Simulation summary

compound & system & theory & remark & (0/-1) thermodynamic transition level below the conduction band edge [eV] & (0/-1) thermodynamic transition level above the valence band edge [eV] \\
\hline
O_i in amorphous InGaZnO4 with a low mass density of 4.75 g/cm³ & at a site where it rests at charge 0 as a peroxide ion, with O bonded to Ga at 1.90 Å, In at 2.28 Å, and O bonded to Zn at 2.15 Å, In at 2.25 Å, In at 2.26 Å & HISS & a learned potential made the glass; not checked against measurements, and a related check on crystals missed; a single hole may be bound too weakly; one site in one model & 0.99 & 2.47 \\